DFT results

1. MnGe (P213), dilute As solute: DFT (r2SCAN) dissolution energy of arsenic -0.13 eV, solution energy of As at the solubility limit 0.48 eV, lattice volume change per dissolved arsenic atom 2.1 Å3, ΔH_sol(saturation) − ΔH_sol(elemental reference) 0.61 eV
2. iron nickel silicide FeNiSi4 (P4/mmm), dilute As dopant: DFT (r2SCAN) dissolution energy of arsenic 0.56 eV, solution energy of As at the solubility limit 0.71 eV, lattice volume change per dissolved arsenic atom 2.9 Å3, ΔH_sol(saturation) − ΔH_sol(elemental reference) 0.14 eV
3. iron germanide FeGe3 (P-1), dilute As dopant: DFT (r2SCAN) dissolution energy of arsenic -0.08 eV, solution energy of As at the solubility limit 0.08 eV, lattice volume change per dissolved arsenic atom 2.1 Å3, ΔH_sol(saturation) − ΔH_sol(elemental reference) 0.15 eV
4. B20 CoSi (P213), dilute As solute: DFT (r2SCAN) dissolution energy of arsenic 0.64 eV, solution energy of As at the solubility limit 1.05 eV, lattice volume change per dissolved arsenic atom 3.1 Å3, ΔH_sol(saturation) − ΔH_sol(elemental reference) 0.42 eV
5. Fe5CoGe6 (P2/m), dilute As solute: DFT (r2SCAN) dissolution energy of arsenic -0.22 eV, solution energy of As at the solubility limit 0.04 eV, lattice volume change per dissolved arsenic atom -0.6 Å3, ΔH_sol(saturation) − ΔH_sol(elemental reference) 0.26 eV
6. iron nickel germanide FeNi3Ge4 (Pm), dilute As dopant: DFT (r2SCAN) dissolution energy of arsenic -0.22 eV, solution energy of As at the solubility limit -0.05 eV, lattice volume change per dissolved arsenic atom -0.4 Å3, ΔH_sol(saturation) − ΔH_sol(elemental reference) 0.17 eV
7. MnP-type palladium monogermanide (Pnma), dilute As dopant: DFT (r2SCAN) dissolution energy of arsenic 0.17 eV, solution energy of As at the solubility limit 0.33 eV, lattice volume change per dissolved arsenic atom 1.5 Å3, ΔH_sol(saturation) − ΔH_sol(elemental reference) 0.15 eV
8. NiGe (P213), dilute As solute: DFT (r2SCAN) dissolution energy of arsenic 0.44 eV, solution energy of As at the solubility limit 0.63 eV, lattice volume change per dissolved arsenic atom 2.0 Å3, ΔH_sol(saturation) − ΔH_sol(elemental reference) 0.19 eV